Simulation summary

With RPBE//rev-vdW-DF2, we obtain for the reaction HCOOH* → COOH* + H* on Ru(0001) precovered with 2.9 TMM per nm² (1.02 nm² cell, tmm: trimethylenemethane) (remark: the barrier may be far too high, as the top wasn't joined to the reactant; no saddle, as the path falls straight to the products) a peak energy of the proposed pathway relative to the adsorbed products at infinite separation of 0.95 eV.